We ran r²SCAN+rVV10 on As₃CuGePb (P1) (remark: doubtful: it includes the strain energy of another functional's geometry) and found that its mixing energy relative to CuGe₂As₃ and CuPb₂As₃ in the Cc structure is 7.670 meV per atom.
When Cu2Pb3GeAs6 (P1) is calculated with optB86b-vdW (remark: doubtful: it includes the strain energy of another functional's geometry), the mixing energy relative to CuGe₂As₃ and CuPb₂As₃ in the Cc structure is 9.767 meV per atom.